The (0001) surface of hcp Sn (P63/mmc) (16.0 Å film) was studied in LDA+SOC, where its theoretical E$_{gap}$ equals 0.00 eV. In experiments on bulk Sn (α), the band gap is 0.0 eV (0 K, direct).